{"compound": "CaPdAs", "space_group": "#187", "method": "PBEsol, at 300 K with vibrations", "volume at 300 K with vibrations by PBEsol [Å³ per atom]": 20.88}
{"compound": "SmRhSi3", "space_group": "I4mm", "method": "PBEsol, at 300 K with vibrations", "volume at 300 K with vibrations by PBEsol [Å³ per atom]": 17.10}
{"compound": "Na3TmHg2Pb2", "space_group": "#224", "method": "PBEsol, at 300 K with vibrations", "volume at 300 K with vibrations by PBEsol [Å³ per atom]": 25.16}
{"compound": "Zr5Pb3Sb", "space_group": "#193", "method": "PBEsol, at 300 K with vibrations", "volume at 300 K with vibrations by PBEsol [Å³ per atom]": 22.63}